Calculations on La4Ni3Ge (Amm2) with r2SCAN meta-GGA yield a formation enthalpy of -0.41 eV atom⁻¹.